formula  system  functional  result
aqueous-phase [CrF(H₂O)₅]+  OC-6 geometry, quintet  ωB97M-V/SMD//B3LYP-D4 with no outer waters  Wiberg bond order from Cr to F 0.41; lowest Wiberg bond order from Cr to water 0.10; highest Wiberg bond order from Cr to water 0.23
aqueous-phase [CrF(OH)(H₂O)₄]+  octahedral, S = 3/2  ωB97M-V/SMD//B3LYP-D4 with no outer waters  Wiberg bond order from Cr to F 0.53; Wiberg bond order from Cr to hydroxide 0.67; lowest Wiberg bond order from Cr to water 0.24; highest Wiberg bond order from Cr to water 0.31
aqueous-phase [CrO₂F₂]  tetrahedral, S = 0  ωB97M-V/SMD//B3LYP-D4 with no outer waters  Wiberg bond order from Cr to F 0.69; Wiberg bond order from Cr to oxo 1.92
aqueous [CrF2(OH)2(H2O)2]⁻  octahedral, quartet  ωB97M-V/SMD//B3LYP-D4 with no outer waters  Wiberg bond order from Cr to F 0.41; Wiberg bond order from Cr to hydroxide 0.56; Wiberg bond order from Cr to water 0.21